Simulation summary

[PET-OMat-S+D3(BJ) (machine-learned potential)] ZrHf2S2Se4 [Cm], point defect Br_S, substituted fraction x = 1/6: substitution energy = 0.03 eV
[SevenNet-0 (machine-learned potential)] WNbS3Te [P3m1], Fe substituting for Nb, 1 in 4 (remark: doubtful: it includes the strain energy of another functional's geometry): substitution energy = 0.88 eV
[PBEsol] quasi-skutterudite Sn13Rh4Ca3, point defect Pb_Sn (12-fold site), substituted fraction x = 1/26 (remark: doubtful: it includes the strain energy of another functional's geometry): substitution energy = 0.09 eV
[MACE-MPA-0 (machine-learned potential)] calcium palladium bromide CaPdBr6 [R-3], point defect Pt_Pd, substituted fraction x = 1/4: substitution energy = -0.43 eV